Formula  Space group  Case  Method  Result
CaSO4 (calcium sulfate)  Pmn21  -  rMS-RPBEl  computed band-gap energy 6.76 eV
VPtAl  F-43m  constrained to the TaPtAl lattice  HSE12  computed Eg^dir 1.451 eV
BaCaMg  I4mm  +1% biaxial strain in the (110) plane  GGA-PBEsol  volume 40.3 Å3/atom
In4NAs3  P3m1  -  AM05  DOS near EF (about ±0.2 eV) 0.097 states/eV per atom
moncheite (platinum ditelluride)  -  sheared by +1.5% between the [1-100] and [11-20] axes  vdW-DF3-opt2  DOS near EF (about ±0.2 eV) 0.426 states/eV per atom; average Fermi velocity 5.557 10⁵ m/s; strain energy Es 0.912 meV per atom; τ_shear 0.769 GPa
Ru4PtAl5  P4/mmm  -  r²SCAN  crystal density 9.078 g/cm³; avg. NN distance rNN 2.569 Å; lattice parameter along the a axis 3.006 Å; c-axis length 14.86 Å; average distance from the Ru site to its 8 nearest neighbors 2.576 Å
SrCa2In2As4  C2/m  -  GGA-PBEsol  B0 37 GPa
YNi3ZnAl  P2/m  constrained to the CaNi3ZnAl lattice  r²SCAN+SOC  computed band-gap energy 0.00 eV